{"compound": "C₂₆H₃₄Cl₄NOPPd", "space_group": "P1, no. 1", "method": "r2SCAN with spin–orbit coupling", "valence spin splitting [meV]": 13, "valence spin splitting coefficient α [eV Å]": 0.08, "conduction spin splitting [meV]": 0.00}